DFT results

According to rev-vdW-DF2, SiH$_3$SiH$_2$ adsorbed on Ru(0001) already carrying 5.9 O adatoms per square nanometre (1.02 nm² surface supercell) (remark: an adsorbate has partly split) has a shortest bond from adsorbate Si to surface Ru of 2.32 Å, a shortest bond from adsorbate H to surface Ru of 1.70 Å, a longest Si-H bond length within the adsorbate of 1.81 Å and a Si-Si bond length within the adsorbate of 2.83 Å.